First-principles data

PBEsol predicts that the (100) surface of TlInF3 (I4/mmm) (8.6 Å film) has a CBM depth below vacuum of 3.32 eV. LDA predicts that the Cl2HgO2Pb2 (110) surface (C2/m) (slab thickness = 7.3 Å) has a CBM depth below vacuum of 3.83 eV. PBEsol gives the Mg2P2Sr (11-20) surface (P-3m1) (slab thickness = 12.8 Å) a CBM depth below vacuum of 2.72 eV. r2SCAN predicts that a slab model of the (001) surface of CsBH4 (cesium borohydride) (≈14-Å-thick layer, indices in the ordered crystal's lattice basis) has a CBM depth below vacuum of 0.84 eV. r2SCAN predicts that the BeCdSe2 (100) surface (Pna2_1) (slab thickness = 16.8 Å) has a CBM depth below vacuum of 3.69 eV. PBEsol gives the (11-20) surface of CsPrS2 (R-3m) (4.2 Å film) a CBM depth below vacuum of 3.04 eV. r2SCAN predicts that the (11-20) surface of RbHgTlCl6 (P312) (3.4 Å film) has a CBM depth below vacuum of 4.33 eV. r²SCAN+rVV10 predicts that the (010) surface of GeSi5 (P21/m) (7.7 Å film, hydrogen-capped) has a CBM depth below vacuum of 3.42 eV. HSE06 predicts that the (11-20) surface of K2AgAuTe2 (P-6m2) (4.7 Å film) has a CBM depth below vacuum of 2.01 eV. HSE06 gives the ordered Sc0.5Al0.5N (001) surface (P4/nmm) (slab thickness = 8.4 Å) a CBM depth below vacuum of 1.67 eV. LDA gives the layered perovskite strontium orthotitanate (100) surface (slab thickness = 9.7 Å) a CBM depth below vacuum of 2.51 eV. mBEEF predicts that a sheet of Hf3S2Se2Te2 (C2) (1 layer) has a CBM depth below vacuum of 5.11 eV. r²SCAN+D3(BJ)+SOC gives the (100) surface of Na2UO4 (Pbam) (14.2 Å film) a CBM depth below vacuum of 4.09 eV. PBEsol predicts that the Al2GeTe (110) surface (I-42d) (slab thickness = 19.0 Å) has a CBM depth below vacuum of 4.34 eV. HSE12 gives the BiIn3Se6 (010) surface (P2_1/m) (slab thickness = 6.2 Å) a CBM depth below vacuum of 4.43 eV. LDA gives a sheet of SnPtS3Se (Cm) (2 layers) (remark: doubtful) a CBM depth below vacuum of 5.09 eV. PBEsol gives the Ga4NP2Sb (11-20) surface (P3m1) (slab thickness = 7.6 Å) a CBM depth below vacuum of 4.20 eV. r2SCAN gives the (11-20) surface of RaGaAs (P3m1) (6.5 Å film) a CBM depth below vacuum of 2.52 eV. r2SCAN predicts that the (001) facet of GaP (gallium phosphide) (P4_2/mnm) (slab thickness = 3.8 Å) has a CBM depth below vacuum of 3.65 eV. In the lab, GaP (cubic, F-43m) shows an electron affinity of 3.8 eV. r2SCAN gives the Ba2Li2S5Th (100) surface (C2/m) (slab thickness = 12.0 Å) a CBM depth below vacuum of 2.56 eV. PBEsol predicts that the (110) surface of RbK2H2F (I4/mmm) (11.2 Å film) has a CBM depth below vacuum of 0.67 eV. r2SCAN predicts that the ilmenite-type zinc metagermanate (10-11) surface (R-3) (slab thickness = 16.5 Å) has a CBM depth below vacuum of 4.89 eV. HSE06 predicts that the AgFPbSe (100) surface (P4/nmm) (slab thickness = 4.1 Å) has a CBM depth below vacuum of 2.81 eV. mBEEF gives a sheet of ZrWMoS6 a CBM depth below vacuum of 6.13 eV. HISS predicts that a slab model of the (100) surface of Br5InNa4 (thickness ≈ 14 Å, indexed as {310} in the underlying cubic cell) has a CBM depth below vacuum of 1.62 eV. HSE06 gives the double perovskite strontium copper tungstate (100) surface (slab thickness = 8.0 Å) (remark: doubtful) a CBM depth below vacuum of 5.47 eV. rev-vdW-DF2 predicts that a two-dimensional crystal of ordered MoSe1.5Te0.5 (P2/m) (1-layer) (remark: doubtful) has a CBM depth below vacuum of 4.28 eV. PBEsol gives the (11-20) surface of CsTlO2 (R-3m) (7.1 Å film) a CBM depth below vacuum of 2.73 eV. r²SCAN+D3(BJ)-ATM predicts that a neutral Pt-site vacancy in a sheet of Ge2PtS2Te2 (35-atom supercell) has a CBM depth below vacuum of 5.37 eV. rev-vdW-DF2 gives the As4BGa4Sb (11-20) surface (R3m) (slab thickness = 7.9 Å) a CBM depth below vacuum of 4.15 eV. HSE06 gives a slab model of the (0001) surface of Mg3Bi2 (magnesium bismuthide) (approx. thickness 14 Å, As instead of the outermost Bi) a CBM depth below vacuum of 4.98 eV. HSE06 gives the (001) facet of CaTiF6 (calcium hexafluorotitanate) (Fm-3m) (slab thickness = 12.3 Å) a CBM depth below vacuum of 4.12 eV.